First-principles data

rev-vdW-DF2 on r2SCAN+rVV10 geometries gives one Y atom on free-standing monolayer 1H-WS2 with one S vacancy in the upper face (remark: not checked against measurements) a crossing barrier from the upper face to the lower face, with the landed adatom as initial state of 7.94 eV and a penetration barrier from below, relative to the landing site of 5.17 eV.

r2SCAN+rVV10 with PBEsol's Born charges and ε∞ gives Sn-doped SrTiO<sub>3</sub> perovskite (6 Sn replacing Ti per 8 f.u.) (one quasi-random atomic arrangement, lattice vectors frozen at their stress-free values, symmetry P21, pseudo-cubic axes a, b, c from shortest to longest, one domain at 0 K) (remark: this method missed its lab check; omits the quantum motion that keeps real SrTiO3 non-polar) an average total (electronic + ionic) dielectric constant of 23.0, a static dielectric constant along a of 23.0, a static permittivity in the b direction of 23.5 and an ε<sub>c</sub>(0) of 22.5.

r2SCAN+rVV10 on rescaled rev-vdW-DF2 geometries gives As substituting for one Cu atom at a depth of 4.1 Å in Cu(111) (remark: the same calculation in rev-vdW-DF2 missed its lab check on pure metals) a reaction energy of As-for-Cu substitution by AsH<sub>3</sub> gas, with 3/2 H<sub>2</sub>(g) and solid Cu as by-products of -0.36 eV.

B3LYP-D4/C-PCM gives the second transition state (TS2) for breaking the Si-N bond of the Si3N4 model cluster SiF<sub>3</sub>-N(SiH<sub>3</sub>)<sub>2</sub> with H<sub>3</sub>PO<sub>4</sub> in water (3 further explicit waters, etchant at 1 mol/L, associative path; at this point: H transfer) a Si–N_LG distance (LG: leaving group) of 1.814 angstrom and an abs(ν<sub>imag</sub>) of 1027 cm⁻¹.

harmonic transition-state theory on rev-vdW-DF2 gives PF<sub>3</sub>* → PF<sub>2</sub>* + F* on Al/Co-terminated CoAl(110) (remark: this method missed its lab check on barriers) a log10 of the forward rate coefficient in s⁻¹ at 200 °C of 4.8, a log10 of the forward rate coefficient in s⁻¹ at 300 °C of 6.3, a log10 of the forward rate coefficient in s⁻¹ at 400 °C of 7.4, a log₁₀(k_−1/s⁻¹), reverse step, per site with θ = 1 for each reacting adsorbate, T = 300 °C of 2.3 and a base-10 logarithm of the reactive sticking coefficient at 300 °C of 0.0.

r2SCAN-D4/SMD//B3LYP-D4 with 12 explicit outer waters gives the aqueous equilibrium [Ni(H2O)6]²⁺ + CHO2⁻ ⇌ [Ni(CHO2)(H2O)5]⁺ + H2O (ligand, in any protonation state: formate) (remark: the same calculation in ωB97M-V/SMD missed its lab check; the method's mean absolute error on like measurements is 1.9 log units) a log stability constant (log₁₀ K) at 25 °C of 5.1.

r2SCAN-D4//ωB97X-D3(BJ) gives CF<sub>3</sub>⁻ formation from Si(CF<sub>3</sub>)Cl<sub>2</sub> by gas-phase DEA with loss of neutral SiCl<sub>2</sub> (remark: not checked against measurements) a 0 K thermochemical threshold energy of 0.31 eV.

DFT-HSE06 predicts that one absorbed water molecule (undissociated or split into a hydroxyl pair) in an amorphous oxide with cation ratio In:Ga:Zn = 2:3:1 (at a site beside a void where it rests at charge 0 as two hydroxyls, with O bonded to Ga at 2.03 Å, In at 2.29 Å, In at 2.57 Å, and O bonded to Zn at 2.08 Å, In at 2.16 Å, Ga at 2.28 Å, Fermi level at the conduction band minimum, against water vapour) (remark: a learned potential made the glass; not checked against measurements, and a related check on crystals missed; without dispersion; one site in one model) has a formation energy of the defect in the 0 charge state of -0.63 eV.

HSE06 on r2SCAN+rVV10 geometries predicts that ZrO<sub>2</sub> with the monoclinic P21/c structure, Ga acceptors on 6.25% of the cation sublattice, O-site vacancies (1.56%) providing charge compensation (polar-phase (001) in-plane lattice, ε<sub>∥</sub> = -3%, this phase in its lowest-energy epitaxial orientation, single quasirandom Zr<sub>30</sub>Ga<sub>2</sub>O<sub>63</sub> supercell) (remark: not checked against measurements) has a calculated energy band gap (counting any defect levels) of 5.14 eV.

DFT (LDA) gives polar orthorhombic (Pca21) Hf0.5Zr0.5O2 with Zn on 3.12% of the cation sites and compensating vacancies on 1.56% of the O sites (stress-free, one quasi-random Zr16Hf15ZnO63 cell, uniform polarization reversal with the polar and spacer layers swapping roles) (remark: not checked against measurements) a reaction energy of polarization switching, E<sub>final</sub> − E<sub>initial</sub>, without dopant rearrangement of 19.7 meV per formula unit and a P<sub>s</sub> = ΔP/2 along the c axis of 53.0 μC/cm2.

rev-vdW-DF2//r2SCAN+rVV10 gives a neutral Al atom on Ga's site in clean GaAs(001)-c(4×4)β surface (surface cell area 1.28 nm²) (remark: r2SCAN+rVV10 missed its lab check) a segregation energy from the ninth atomic layer to the third atomic layer (negative if favourable) of 0.05 eV, a segregation energy from the ninth atomic layer to the fifth atomic layer (negative if favourable) of 0.00 eV and a segregation energy from the ninth atomic layer to the seventh atomic layer (negative if favourable) of 0.00 eV.

HSE06 on r2SCAN geometries predicts that an O atom (bonded to 2 In and 2 Zn at 1.93 to 2.24 Å) in In-Ga-Zn oxide (amorphous, 4:2:3 metal atomic ratio) (melt-quench model no. 1, without defects) (remark: such values missed their lab check; a learned potential made the glass) has a ¹⁷O C_Q of -2.08 MHz.